Simulation summary

O8Te3Zn2 (C2/c, #15) / py-sc-fermi, on r2SCAN's energies with HSE06's band edges (remark: or less) / log10 of the free electron concentration in cm⁻³ at 300 K 0.00
orthorhombic calcium zirconium trioxide (Pnma, #62) / py-sc-fermi, on r2SCAN's energies with HSE06's band edges / log10 of the free electron concentration in cm⁻³ at 300 K 12.2 / Fermi level position below the conduction band minimum at 300 K 0.42 eV / base-10 logarithm of the donor concentration in solid solution (atoms/cm³) 19.6
BaCaGe (Pnma, #62) / py-sc-fermi, on r2SCAN's energies with HSE06's band edges / log10 of the free electron concentration in cm⁻³ at 300 K 20.1 / Fermi level position below the conduction band minimum at 300 K -0.25 eV / base-10 logarithm of the donor concentration in solid solution (atoms/cm³) 20.1
Sr3WO6 (tristrontium tungstate) (R-3, #148) / py-sc-fermi, on r2SCAN's energies with HSE06's band edges / log10 of the free electron concentration in cm⁻³ at 300 K 6.5 / Fermi level position below the conduction band minimum at 300 K 0.81 eV / base-10 logarithm of the donor concentration in solid solution (atoms/cm³) 20.2
O10Pb4Ti (P-1, #2) / py-sc-fermi, on r2SCAN's energies with HSE06's band edges / log10 of the free electron concentration in cm⁻³ at 300 K 20.6 / Fermi level position below the conduction band minimum at 300 K -0.95 eV / base-10 logarithm of the donor concentration in solid solution (atoms/cm³) 20.6
B6O13Zn4 (I-43m, #217) / py-sc-fermi, on r2SCAN's energies with HSE06's band edges (remark: or less, for the dopant alone) / log10 of the free electron concentration in cm⁻³ at 300 K 0.00